According to DFT-PBE, Se-site Bi (site 6 of 6) in trigonal HfZrSnSe₆ [No. 156] (1 in 24) (remark: doubtful: the moment doesn't fit the electron count, so bands are partly filled on this k-mesh) has a total magnetic moment per cell of 0.657 μB and a maximum local spin moment of 0.327 μB.

At the DFT-PBEsol level, tetragonal Ge₅C [No. 119] shows a D(E) averaged from about 0.4 eV below to about 0.4 eV above EF of 0.141 states/eV per atom.

According to rev-vdW-DF2, a neutral W antisite on the Te site (next to 3 Mo) in trigonal WMoSe₂Te₂ [No. 156] (24-atom cell, from the pure elements) has an E_f of 4.75 eV.

At the DFT-PBEsol level, the (100) face of C11b niobium disilicide (6.6 Å film) (remark: doubtful: it includes the strain energy of another functional's geometry) shows a surface energy per unit area of 2.56 J/m².

According to DFT (LDA), a neutral Mo self-interstitial in 2H-molybdenum ditelluride [No. 194] (24-atom cell) has a computed HOMO-LUMO gap of 0.000 eV.

According to DFT (LDA), the (100) surface of TiVGe2Si2 [C2] (4.2 Å film) has a D(E) averaged from about 0.2 eV below to about 0.2 eV above EF of 0.619 states/eV per atom.

At the DFT-PBEsol level, O-site N (site 3 of 6) in monoclinic MgZnO₂ [No. 6] (1 in 12) shows a total magnetic moment per cell of 0.998 μB and a maximum local spin moment of 0.344 μB.

At the DFT-PBEsol level, the (10-10) surface of CoCu [P63/mmc] (8.5 Å film) shows a D(E) averaged from about 0.2 eV below to about 0.2 eV above EF of 0.921 states/eV per atom, a spin polarization P close to the Fermi level of -61.44 % and a maximum local spin moment of 1.719 μB.